{"compound": "gas-phase dissociation Htfac⁺ (rearranged) → CH3C(O)CHCCF3⁺ (as loosely held pieces) + OH", "system": "parent molecule: trifluoroacetylacetone (enol)", "method": "ωB97M-V//ωB97X-D3(BJ)", "remark": "not checked against measurements", "dissociation energy at 0 K [eV]": 3.36}
{"compound": "the gas-phase dissociation Et2S2⁺ → CH3CHSSCH2CH3 + H⁺", "system": "parent molecule: diethyl disulfide", "method": "ωB97M-V//ωB97X-D3(BJ)", "remark": "not checked against measurements", "dissociation energy at 0 K [eV]": 9.60}